Relaxed structures from a DFT study of Zr(NEtMe)4 adsorbed on hydroxylated rutile SnO2(110), with 4.7 terminal OH and 4.7 bridging OH per nm²

They can include metastable forms and reference structures, such as a clean host or a free molecule. Learned potentials proposed many of the starting structures, and made any amorphous part.

A slab (C12H64N4O144Sn64Zr), relaxed in r2SCAN+rVV10 with the first 120 atoms held:
289
Lattice="14.4465 0 0 -6.2327 11.8843 0 0 0 39" pbc="T T F"
H 0.838 0.036 5
H 3.671 1.522 5
H 6.503 3.007 5
H 9.336 4.493 5
H -2.278 5.978 5
H 0.554 7.464 5
H 3.387 8.949 5
H 6.22 10.435 5
O 3.061 0.913 5.441
O 5.893 2.398 5.441
O 8.726 3.884 5.441
O 11.559 5.369 5.441
O -0.056 6.855 5.441
O 2.777 8.341 5.441
O 5.61 9.826 5.441
O 8.442 11.312 5.441
H 6.735 0.909 5.69
H 9.567 2.395 5.69
H 12.4 3.88 5.69
H 0.786 5.366 5.69
H 3.618 6.851 5.69
H 6.451 8.337 5.69
H 9.283 9.822 5.69
H -2.331 11.308 5.69
O 7.166 0.102 6.104
O 9.998 1.588 6.104
O 12.831 3.073 6.104
O 1.217 4.559 6.104
O 4.049 6.045 6.104
O 6.882 7.53 6.104
O 9.714 9.016 6.104
O -1.9 10.501 6.104
O 12.438 0.378 7.237
O 0.824 1.863 7.237
O 3.657 3.349 7.237
O 6.489 4.834 7.237
O 9.322 6.32 7.237
O -2.292 7.805 7.237
O 0.54 9.291 7.237
O 3.373 10.776 7.237
Sn 2.862 1.425 7.388
Sn 5.695 2.911 7.388
Sn 8.527 4.396 7.388
Sn 11.36 5.882 7.388
Sn -0.254 7.367 7.388
Sn 2.579 8.853 7.388
Sn 5.411 10.338 7.388
Sn -6.203 11.824 7.388
Sn 8.659 0.7 7.462
Sn 11.492 2.186 7.462
Sn -0.122 3.671 7.462
Sn 2.71 5.157 7.462
Sn 5.543 6.643 7.462
Sn 8.376 8.128 7.462
Sn -3.239 9.614 7.462
Sn -0.406 11.099 7.462
O 4.888 1.021 7.633
O 7.72 2.507 7.633
O 10.553 3.992 7.633
O -1.061 5.478 7.633
O 1.771 6.963 7.633
O 4.604 8.449 7.633
O 7.436 9.934 7.633
O -4.178 11.42 7.633
O 10.134 1.334 8.742
O 12.967 2.819 8.742
O 1.353 4.305 8.742
O 4.185 5.79 8.742
O 7.018 7.276 8.742
O -4.596 8.761 8.742
O -1.764 10.247 8.742
O 1.069 11.732 8.742
O -0.041 0.077 9.446
O 2.792 1.563 9.446
O 5.624 3.049 9.446
O 8.457 4.534 9.446
O -3.157 6.02 9.446
O -0.325 7.505 9.446
O 2.508 8.991 9.446
O 5.34 10.476 9.446
O 5.207 0.401 10.71
Sn 1.419 0.737 10.744
O 8.039 1.887 10.71
Sn 4.252 2.223 10.744
O 10.872 3.372 10.71
Sn 7.084 3.708 10.744
O -0.742 4.858 10.71
Sn 9.917 5.194 10.744
O 2.09 6.343 10.71
Sn -1.697 6.679 10.744
O 4.923 7.829 10.71
Sn 1.135 8.165 10.744
O 7.755 9.314 10.71
Sn 3.968 9.65 10.744
O -3.859 10.8 10.71
Sn 6.8 11.136 10.744
Sn 10.062 1.473 10.799
Sn -1.552 2.958 10.799
Sn 1.28 4.444 10.799
Sn 4.113 5.929 10.799
Sn 6.946 7.415 10.799
Sn -4.668 8.9 10.799
Sn -1.836 10.386 10.799
Sn 0.997 11.871 10.799
O 12.08 1.068 10.854
O 0.466 2.554 10.854
O 3.299 4.039 10.854
O 6.131 5.525 10.854
O 8.964 7.01 10.854
O -2.65 8.496 10.854
O 0.182 9.981 10.854
O 3.015 11.467 10.854
O 2.861 1.431 12.051
O 5.694 2.916 12.051
O 8.526 4.402 12.051
O -3.088 5.887 12.051
O -0.255 7.373 12.051
O 2.577 8.858 12.051
O 5.41 10.344 12.051
O -6.204 11.829 12.051
O 12.85 3.033 12.847
O 1.241 4.521 12.846
O 4.072 6.006 12.848
O 6.906 7.493 12.848
O -4.709 8.977 12.847
O 7.19 0.065 12.854
O 10.018 1.548 12.854
O -1.87 10.467 12.851
O 0.804 1.911 14.046
O 6.468 4.882 14.048
O -2.312 7.857 14.045
O 3.35 10.823 14.05
Sn -0.013 0.022 14.095
O 12.414 0.426 14.052
Sn 2.821 1.505 14.091
Sn 5.655 2.992 14.096
O 3.637 3.396 14.053
Sn -0.151 3.727 14.146
Sn 8.486 4.477 14.094
Sn -3.127 5.965 14.094
O 9.3 6.367 14.05
Sn -0.296 7.45 14.094
Sn 2.538 8.934 14.094
O 0.521 9.341 14.053
Sn -3.265 9.673 14.148
Sn 5.369 10.42 14.094
Sn 8.628 0.754 14.162
O 4.845 1.094 14.203
Sn 11.459 2.242 14.159
O 7.676 2.578 14.203
O 10.508 4.065 14.191
Sn 2.683 5.213 14.151
O -1.105 5.551 14.191
Sn 5.516 6.699 14.151
O 1.728 7.036 14.196
Sn 8.348 8.185 14.153
O 4.56 8.52 14.195
O 7.392 10.006 14.196
Sn -0.426 11.16 14.162
O -4.222 11.491 14.188
O -1.517 2.898 15.449
O 1.31 4.383 15.45
O 10.08 1.412 15.469
O 4.146 5.869 15.453
O 6.976 7.356 15.456
O -4.636 8.844 15.452
O -1.805 10.339 15.456
O 1.026 11.824 15.485
O -0.081 0.156 16.155
O 2.75 1.63 16.152
O 5.591 3.121 16.162
O 8.412 4.606 16.157
O -3.198 6.111 16.151
O -0.371 7.593 16.154
O 2.463 9.081 16.157
O 5.293 10.558 16.157
O 10.827 3.445 17.224
O 5.185 0.477 17.328
O -0.782 4.929 17.266
O 2.048 6.41 17.262
O 4.882 7.893 17.271
O 7.714 9.381 17.278
O -3.907 10.87 17.261
Sn 1.386 0.792 17.437
O 7.987 1.944 17.366
Sn 4.213 2.278 17.42
Sn 7.059 3.766 17.437
Sn 9.895 5.248 17.425
Sn -1.725 6.733 17.433
Sn 1.107 8.214 17.425
Sn 3.944 9.699 17.429
Sn 6.776 11.188 17.43
Sn 10.032 1.551 17.524
Sn 12.85 3.04 17.501
Sn 1.238 4.521 17.502
Sn 4.072 6.004 17.504
Sn 6.909 7.49 17.51
Sn -4.706 8.978 17.505
Sn -1.881 10.465 17.499
Sn 7.197 0.057 17.562
O 12.068 1.108 17.652
O 0.442 2.601 17.67
O 3.275 4.085 17.655
O 6.11 5.567 17.677
O 8.945 7.056 17.665
O -2.667 8.543 17.668
O 0.16 10.025 17.688
O 2.995 11.508 17.727
O 2.879 1.397 18.793
O 5.68 2.899 18.794
O 8.562 4.365 18.794
O -3.061 5.843 18.791
O -0.225 7.319 18.789
O 2.608 8.792 18.784
O 5.44 10.295 18.793
O -6.182 11.785 18.799
H 3.311 0.581 19.192
H 9.017 3.564 19.197
H -2.624 5.026 19.19
H 0.207 6.51 19.2
H 3.041 7.979 19.192
H 5.871 9.484 19.2
H -5.747 10.979 19.208
H 6.074 2.123 19.256
O 9.938 2.149 19.439
O -1.846 3.535 19.448
O -2.121 10.987 19.441
O 1.057 5.035 19.458
O 3.864 6.507 19.462
O 6.694 7.991 19.465
O -4.886 9.491 19.461
O 6.929 0.425 19.613
H 11.872 2.982 19.78
H 0.464 4.419 19.91
H 3.225 5.909 19.877
H 6.065 7.383 19.881
H 8.963 8.876 19.909
H -2.767 10.394 19.855
H -0.071 11.757 19.878
H 9.681 1.493 20.141
H -0.456 9.173 20.544
H 1.219 9.698 20.628
H 3.223 10.305 20.559
H 7.657 2.85 20.71
H 6.233 3.836 21.047
C 0.319 9.547 21.224
H 5.143 11.831 21.164
C 7.098 3.345 21.515
H 4.452 9.488 21.514
C 3.7 10.279 21.54
N 9.576 0.812 21.831
H 11.101 2.282 21.793
H -2.036 9.982 21.847
H 7.76 4.129 21.905
H 0.53 8.741 21.949
N -0.109 10.772 21.871
C 4.32 11.617 21.865
H 3.997 0.601 22.024
Zr 7.443 0.512 22.084
H 9.521 2.874 22.318
H 2.955 9.995 22.291
C 10.198 2.021 22.361
N 6.71 2.371 22.517
C -1.389 10.562 22.521
H 4.777 11.577 22.868
C -2.094 11.849 22.902
H 4.896 3.171 23.219
H -3.073 11.636 23.334
H 10.512 1.881 23.404
H -1.267 9.928 23.417
H 4.712 0.526 23.64
C 5.903 2.921 23.591
H 6.517 5.017 23.594
H 0.856 9.901 23.987
N 7.681 0 24.117
H 5.777 2.138 24.343
C 6.499 4.156 24.262
H 8.578 1.852 24.512
H 7.519 3.965 24.6
C 1.2 10.602 24.749
C 8.376 0.905 25.008
H 5.898 4.428 25.132
H 2.147 10.2 25.147
H 9.334 0.483 25.353
H -0.767 11.065 25.534
H 7.786 1.131 25.907
C 0.176 10.644 25.886
H -0.015 9.634 26.253
H 0.524 11.242 26.729

A slab (C12H64N4O144Sn64Zr), relaxed in r2SCAN+rVV10 with the first 120 atoms held:
289
Lattice="14.4465 0 0 -6.2327 11.8843 0 0 0 39" pbc="T T F"
H 0.838 0.036 5
H 3.671 1.522 5
H 6.503 3.007 5
H 9.336 4.493 5
H -2.278 5.978 5
H 0.554 7.464 5
H 3.387 8.949 5
H 6.22 10.435 5
O 3.061 0.913 5.441
O 5.893 2.398 5.441
O 8.726 3.884 5.441
O 11.559 5.369 5.441
O -0.056 6.855 5.441
O 2.777 8.341 5.441
O 5.61 9.826 5.441
O 8.442 11.312 5.441
H 6.735 0.909 5.69
H 9.567 2.395 5.69
H 12.4 3.88 5.69
H 0.786 5.366 5.69
H 3.618 6.851 5.69
H 6.451 8.337 5.69
H 9.283 9.822 5.69
H -2.331 11.308 5.69
O 7.166 0.102 6.104
O 9.998 1.588 6.104
O 12.831 3.073 6.104
O 1.217 4.559 6.104
O 4.049 6.045 6.104
O 6.882 7.53 6.104
O 9.714 9.016 6.104
O -1.9 10.501 6.104
O 12.438 0.378 7.237
O 0.824 1.863 7.237
O 3.657 3.349 7.237
O 6.489 4.834 7.237
O 9.322 6.32 7.237
O -2.292 7.805 7.237
O 0.54 9.291 7.237
O 3.373 10.776 7.237
Sn 2.862 1.425 7.388
Sn 5.695 2.911 7.388
Sn 8.527 4.396 7.388
Sn 11.36 5.882 7.388
Sn -0.254 7.367 7.388
Sn 2.579 8.853 7.388
Sn 5.411 10.338 7.388
Sn -6.203 11.824 7.388
Sn 8.659 0.7 7.462
Sn 11.492 2.186 7.462
Sn -0.122 3.671 7.462
Sn 2.71 5.157 7.462
Sn 5.543 6.643 7.462
Sn 8.376 8.128 7.462
Sn -3.239 9.614 7.462
Sn -0.406 11.099 7.462
O 4.888 1.021 7.633
O 7.72 2.507 7.633
O 10.553 3.992 7.633
O -1.061 5.478 7.633
O 1.771 6.963 7.633
O 4.604 8.449 7.633
O 7.436 9.934 7.633
O -4.178 11.42 7.633
O 10.134 1.334 8.742
O 12.967 2.819 8.742
O 1.353 4.305 8.742
O 4.185 5.79 8.742
O 7.018 7.276 8.742
O -4.596 8.761 8.742
O -1.764 10.247 8.742
O 1.069 11.732 8.742
O -0.041 0.077 9.446
O 2.792 1.563 9.446
O 5.624 3.049 9.446
O 8.457 4.534 9.446
O -3.157 6.02 9.446
O -0.325 7.505 9.446
O 2.508 8.991 9.446
O 5.34 10.476 9.446
O 5.207 0.401 10.71
Sn 1.419 0.737 10.744
O 8.039 1.887 10.71
Sn 4.252 2.223 10.744
O 10.872 3.372 10.71
Sn 7.084 3.708 10.744
O -0.742 4.858 10.71
Sn 9.917 5.194 10.744
O 2.09 6.343 10.71
Sn -1.697 6.679 10.744
O 4.923 7.829 10.71
Sn 1.135 8.165 10.744
O 7.755 9.314 10.71
Sn 3.968 9.65 10.744
O -3.859 10.8 10.71
Sn 6.8 11.136 10.744
Sn 10.062 1.473 10.799
Sn -1.552 2.958 10.799
Sn 1.28 4.444 10.799
Sn 4.113 5.929 10.799
Sn 6.946 7.415 10.799
Sn -4.668 8.9 10.799
Sn -1.836 10.386 10.799
Sn 0.997 11.871 10.799
O 12.08 1.068 10.854
O 0.466 2.554 10.854
O 3.299 4.039 10.854
O 6.131 5.525 10.854
O 8.964 7.01 10.854
O -2.65 8.496 10.854
O 0.182 9.981 10.854
O 3.015 11.467 10.854
O 2.861 1.431 12.051
O 5.694 2.916 12.051
O 8.526 4.402 12.051
O -3.088 5.887 12.051
O -0.255 7.373 12.051
O 2.577 8.858 12.051
O 5.41 10.344 12.051
O -6.204 11.829 12.051
O 7.189 0.065 12.847
O 10.022 1.552 12.847
O 12.852 3.034 12.846
O 1.242 4.522 12.846
O 4.074 6.006 12.849
O 6.906 7.49 12.848
O 9.734 8.976 12.846
O -1.874 10.465 12.845
O 12.416 0.426 14.047
O 0.803 1.911 14.041
O 3.637 3.398 14.048
O 6.468 4.881 14.045
O 9.3 6.367 14.049
O -2.313 7.853 14.04
O 0.52 9.339 14.047
O 3.351 10.825 14.04
Sn -0.011 0.021 14.095
Sn 2.821 1.507 14.096
Sn 5.654 2.992 14.097
Sn -0.15 3.727 14.147
Sn 8.486 4.477 14.096
Sn -3.127 5.964 14.096
Sn -0.296 7.448 14.095
Sn 2.539 8.934 14.095
Sn -3.265 9.67 14.144
Sn 5.369 10.42 14.097
Sn 8.632 0.757 14.151
O 4.844 1.093 14.191
Sn 11.464 2.242 14.155
O 7.677 2.578 14.191
O 10.509 4.064 14.193
Sn 2.684 5.215 14.156
O -1.105 5.549 14.188
Sn 5.517 6.699 14.155
O 1.727 7.035 14.189
Sn 8.344 8.184 14.159
O 4.561 8.52 14.191
O 7.392 10.007 14.188
Sn -0.433 11.156 14.153
O -4.221 11.492 14.189
O 1.309 4.379 15.447
O -4.629 8.838 15.445
O -1.807 10.328 15.449
O 10.09 1.415 15.454
O -1.521 2.904 15.453
O 4.146 5.875 15.459
O 6.973 7.351 15.461
O 1.028 11.816 15.454
O -0.083 0.167 16.151
O 2.75 1.644 16.155
O 5.584 3.131 16.158
O 8.413 4.611 16.157
O -3.193 6.097 16.156
O -0.376 7.587 16.153
O 2.473 9.071 16.15
O 5.29 10.557 16.155
O 2.036 6.408 17.231
O 7.714 9.387 17.214
O 5.163 0.47 17.268
O 7.997 1.955 17.28
O 10.829 3.437 17.27
O -0.784 4.927 17.281
O 4.89 7.896 17.306
O -3.897 10.871 17.267
Sn 1.392 0.792 17.431
Sn 4.224 2.277 17.434
Sn 7.056 3.762 17.435
Sn 9.892 5.245 17.428
Sn -1.726 6.734 17.439
Sn 1.108 8.217 17.42
Sn 3.94 9.703 17.441
Sn 6.775 11.186 17.424
Sn 7.189 0.064 17.51
Sn 10.024 1.546 17.51
Sn -1.591 3.034 17.51
Sn 1.241 4.522 17.499
Sn 4.068 6.01 17.516
Sn 6.91 7.497 17.528
Sn -4.71 8.98 17.494
Sn -1.875 10.463 17.504
O 12.062 1.111 17.662
O 0.447 2.601 17.67
O 3.277 4.082 17.655
O 6.11 5.573 17.693
O 8.949 7.05 17.653
O -2.673 8.542 17.67
O 0.161 10.025 17.654
O 2.993 11.511 17.674
O 2.884 1.389 18.797
O 5.719 2.872 18.798
O 8.556 4.356 18.795
O -3.065 5.841 18.798
O -0.23 7.337 18.794
O 2.595 8.804 18.78
O 5.438 10.305 18.791
O -6.175 11.78 18.788
H 3.316 0.582 19.206
H 6.15 2.062 19.206
H 8.986 3.548 19.207
H -2.632 5.031 19.205
H 0.203 6.533 19.206
H 3.019 7.978 19.184
H 5.883 9.505 19.21
H -5.737 10.961 19.18
O 6.838 8.128 19.445
O -4.96 9.466 19.443
O 6.976 0.557 19.466
O 9.833 2.053 19.466
O -1.8 3.533 19.463
O 1.072 5.043 19.457
O 3.733 6.496 19.45
O -2.062 10.974 19.459
H 3.025 5.921 19.784
H 8.753 8.906 19.754
H 9.221 1.442 19.901
H 12.014 2.93 19.881
H 0.482 4.428 19.914
H -2.655 10.355 19.909
H 0.094 11.849 19.873
H 6.653 7.511 20.2
H 6.508 5.074 20.382
H 8.601 6.284 20.81
H 3.952 9.845 21.044
H 7.337 10.134 20.97
H 2.257 10.306 21.175
H 5.063 5.512 21.279
H 2.326 7.884 21.344
H 6.34 11.533 21.325
C 6.139 5.379 21.368
H 0.542 0.191 21.503
C 3.092 9.861 21.718
C 8.229 6.454 21.833
N 6.777 6.614 21.808
C 7.033 10.805 21.779
H 8.713 8.572 21.901
H 6.349 4.547 22.059
C 2.728 8.468 22.19
C 8.258 11.539 22.314
H 8.489 5.547 22.403
H 10.022 7.515 22.4
C 8.941 7.651 22.441
H 2.932 5.847 22.454
H 3.337 10.508 22.561
N 3.83 7.736 22.78
N 6.324 10.014 22.767
H -5.478 10.837 22.755
H 1.9 8.533 22.916
Zr 5.856 8.045 23.048
H 14.218 0.389 23.075
C 3.378 6.445 23.263
H 5.077 11.606 23.396
H 8.663 7.79 23.492
H 4.204 5.859 23.68
C 5.705 10.806 23.813
H 2.621 6.547 24.055
H 6.295 5.425 24.397
H 5.046 10.18 24.435
H 6.432 11.268 24.494
N 6.366 7.445 24.971
C 6.434 6.035 25.295
H 7.418 5.771 25.712
H 6.96 9.306 25.687
H 5.674 5.72 26.024
C 6.769 8.299 26.072
H 7.727 7.942 26.483
H 4.79 8.761 26.82
C 5.742 8.385 27.2
H 5.563 7.408 27.651
H 6.09 9.056 27.988

A slab (C12H64N4O144Sn64Zr), relaxed in r2SCAN+rVV10 with the first 120 atoms held:
289
Lattice="14.4465 0 0 -6.2327 11.8843 0 0 0 39" pbc="T T F"
H 0.838 0.036 5
H 3.671 1.522 5
H 6.503 3.007 5
H 9.336 4.493 5
H -2.278 5.978 5
H 0.554 7.464 5
H 3.387 8.949 5
H 6.22 10.435 5
O 3.061 0.913 5.441
O 5.893 2.398 5.441
O 8.726 3.884 5.441
O 11.559 5.369 5.441
O -0.056 6.855 5.441
O 2.777 8.341 5.441
O 5.61 9.826 5.441
O 8.442 11.312 5.441
H 6.735 0.909 5.69
H 9.567 2.395 5.69
H 12.4 3.88 5.69
H 0.786 5.366 5.69
H 3.618 6.851 5.69
H 6.451 8.337 5.69
H 9.283 9.822 5.69
H -2.331 11.308 5.69
O 7.166 0.102 6.104
O 9.998 1.588 6.104
O 12.831 3.073 6.104
O 1.217 4.559 6.104
O 4.049 6.045 6.104
O 6.882 7.53 6.104
O 9.714 9.016 6.104
O -1.9 10.501 6.104
O 12.438 0.378 7.237
O 0.824 1.863 7.237
O 3.657 3.349 7.237
O 6.489 4.834 7.237
O 9.322 6.32 7.237
O -2.292 7.805 7.237
O 0.54 9.291 7.237
O 3.373 10.776 7.237
Sn 2.862 1.425 7.388
Sn 5.695 2.911 7.388
Sn 8.527 4.396 7.388
Sn 11.36 5.882 7.388
Sn -0.254 7.367 7.388
Sn 2.579 8.853 7.388
Sn 5.411 10.338 7.388
Sn -6.203 11.824 7.388
Sn 8.659 0.7 7.462
Sn 11.492 2.186 7.462
Sn -0.122 3.671 7.462
Sn 2.71 5.157 7.462
Sn 5.543 6.643 7.462
Sn 8.376 8.128 7.462
Sn -3.239 9.614 7.462
Sn -0.406 11.099 7.462
O 4.888 1.021 7.633
O 7.72 2.507 7.633
O 10.553 3.992 7.633
O -1.061 5.478 7.633
O 1.771 6.963 7.633
O 4.604 8.449 7.633
O 7.436 9.934 7.633
O -4.178 11.42 7.633
O 10.134 1.334 8.742
O 12.967 2.819 8.742
O 1.353 4.305 8.742
O 4.185 5.79 8.742
O 7.018 7.276 8.742
O -4.596 8.761 8.742
O -1.764 10.247 8.742
O 1.069 11.732 8.742
O -0.041 0.077 9.446
O 2.792 1.563 9.446
O 5.624 3.049 9.446
O 8.457 4.534 9.446
O -3.157 6.02 9.446
O -0.325 7.505 9.446
O 2.508 8.991 9.446
O 5.34 10.476 9.446
O 5.207 0.401 10.71
Sn 1.419 0.737 10.744
O 8.039 1.887 10.71
Sn 4.252 2.223 10.744
O 10.872 3.372 10.71
Sn 7.084 3.708 10.744
O -0.742 4.858 10.71
Sn 9.917 5.194 10.744
O 2.09 6.343 10.71
Sn -1.697 6.679 10.744
O 4.923 7.829 10.71
Sn 1.135 8.165 10.744
O 7.755 9.314 10.71
Sn 3.968 9.65 10.744
O -3.859 10.8 10.71
Sn 6.8 11.136 10.744
Sn 10.062 1.473 10.799
Sn -1.552 2.958 10.799
Sn 1.28 4.444 10.799
Sn 4.113 5.929 10.799
Sn 6.946 7.415 10.799
Sn -4.668 8.9 10.799
Sn -1.836 10.386 10.799
Sn 0.997 11.871 10.799
O 12.08 1.068 10.854
O 0.466 2.554 10.854
O 3.299 4.039 10.854
O 6.131 5.525 10.854
O 8.964 7.01 10.854
O -2.65 8.496 10.854
O 0.182 9.981 10.854
O 3.015 11.467 10.854
O 2.861 1.431 12.051
O 5.694 2.916 12.051
O 8.526 4.402 12.051
O -3.088 5.887 12.051
O -0.255 7.373 12.051
O 2.577 8.858 12.051
O 5.41 10.344 12.051
O -6.204 11.829 12.051
O 12.85 3.031 12.846
O 1.235 4.525 12.842
O 4.068 6.012 12.842
O 6.906 7.5 12.842
O -4.709 8.976 12.843
O -1.866 10.459 12.845
O 7.197 0.057 12.85
O 10.024 1.54 12.852
O 12.418 0.427 14.05
O 3.632 3.398 14.028
O 6.469 4.888 14.022
O -2.315 7.853 14.042
O 3.352 10.823 14.047
Sn -0.008 0.025 14.094
Sn 2.829 1.508 14.104
O 0.809 1.913 14.051
Sn 5.656 2.991 14.091
Sn -0.153 3.727 14.145
Sn 8.48 4.473 14.106
Sn 2.682 5.211 14.149
Sn 11.315 5.962 14.095
O 9.296 6.365 14.055
Sn 5.516 6.698 14.145
Sn -0.297 7.447 14.095
Sn 2.539 8.932 14.095
O 0.521 9.339 14.052
Sn -3.264 9.672 14.14
Sn 5.37 10.421 14.094
Sn 8.629 0.753 14.166
O 4.846 1.086 14.172
Sn 11.457 2.24 14.161
O 7.682 2.573 14.174
O 10.505 4.063 14.191
O -1.11 5.549 14.185
O 1.726 7.035 14.19
Sn 8.349 8.187 14.15
O 4.562 8.521 14.187
O 7.395 10.01 14.189
Sn -0.422 11.161 14.16
O -4.218 11.493 14.187
O -1.52 2.897 15.449
O 1.3 4.393 15.442
O 4.142 5.876 15.444
O 6.974 7.366 15.44
O -4.632 8.849 15.447
O -1.807 10.333 15.442
O 10.082 1.413 15.471
O 1.027 11.826 15.483
O -0.068 0.159 16.15
O 5.6 3.111 16.112
O 5.297 10.565 16.149
O 2.79 1.637 16.168
O 8.391 4.573 16.17
O 11.24 6.1 16.15
O -0.373 7.58 16.151
O 2.468 9.077 16.152
O 10.827 3.438 17.238
O 5.186 0.457 17.322
O -0.789 4.925 17.264
O 2.049 6.418 17.268
O 4.875 7.898 17.266
O 7.722 9.383 17.257
O -3.892 10.868 17.283
Sn 1.407 0.802 17.424
O 7.998 1.923 17.394
Sn 9.874 5.238 17.418
Sn -1.732 6.726 17.429
Sn 1.109 8.212 17.421
Sn 3.947 9.7 17.423
Sn 6.787 11.19 17.419
Sn 10.028 1.549 17.534
Sn 4.266 2.304 17.467
Sn 12.851 3.034 17.503
Sn 7.013 3.744 17.483
Sn 1.235 4.527 17.496
Sn 4.08 5.995 17.502
Sn 6.907 7.497 17.492
Sn -4.703 8.975 17.504
Sn -1.872 10.457 17.481
Sn 7.186 0.063 17.574
O 3.246 4.098 17.631
O 6.116 5.603 17.644
O 8.943 7.056 17.649
O 0.164 10.011 17.644
O 12.065 1.104 17.659
O 0.443 2.601 17.659
O -2.666 8.54 17.666
O 2.995 11.505 17.724
O 5.666 2.961 18.734
O 2.875 1.393 18.802
O 8.558 4.371 18.802
O 11.374 5.84 18.784
O -0.233 7.321 18.787
O 2.61 8.804 18.791
O 5.469 10.269 18.767
O -6.17 11.788 18.784
H 3.301 0.584 19.194
H 9.014 3.569 19.196
H -2.637 5.029 19.187
H 0.2 6.511 19.195
H 3.044 7.989 19.189
H 5.904 9.453 19.17
H -5.739 10.982 19.194
O -2.018 10.956 19.449
O 9.944 2.154 19.467
O -1.829 3.53 19.453
O 1.036 5.028 19.458
O 3.871 6.5 19.464
O 6.704 7.998 19.456
O -4.906 9.469 19.46
O 6.885 0.123 19.661
H -0.201 11.523 19.729
H 11.904 2.972 19.805
H 0.411 4.424 19.885
H 3.217 5.912 19.869
H 6.064 7.397 19.865
H 8.909 8.866 19.878
H -2.561 10.316 19.93
H 9.564 1.524 20.121
H 6.011 2.363 20.306
H 3.049 10.823 20.259
H 4.617 11.533 20.566
H -0.423 9.083 20.69
H 1.247 9.613 20.723
H 5.908 4.399 20.838
H 3.851 2.732 21.039
C 3.698 11.192 21.057
H 4.304 1.028 21.204
H 8.325 3.576 21.247
N 5.928 2.366 21.345
H 4.496 9.222 21.441
C 0.384 9.403 21.358
C 4.506 2.037 21.574
N 9.277 0.455 21.687
C 6.218 3.786 21.691
Zr 7.208 0.486 21.902
H 11.035 1.601 21.903
H -2.342 9.082 21.85
C 7.681 4.008 22.017
H 0.644 8.548 22
C 4.028 10.037 21.999
H -2.8 10.789 22.003
H 7.905 5.074 22.058
N 0.025 10.564 22.158
C 10.203 1.22 22.511
H 5.591 4.075 22.536
H 3.121 9.646 22.468
C -2.386 9.931 22.536
H 4.278 2.07 22.64
H 4.722 10.336 22.787
H 9.7 2.076 22.962
H 7.94 3.556 22.975
C -1.017 10.263 23.129
H 10.636 0.623 23.322
H -3.083 9.667 23.334
H -0.695 9.413 23.754
H -1.123 11.124 23.794
N 7.019 1.137 23.864
H 5.772 2.808 24.04
H 2.227 11.506 24.025
C 7.937 0.336 24.678
C 6.333 2.118 24.665
H 8.721 0.993 25.09
H 7.04 2.715 25.265
H 5.62 1.668 25.37
H 0.307 10.752 25.466
C 1.074 11.435 25.826
H 1.843 10.847 26.331
H 6.861 0.212 26.569
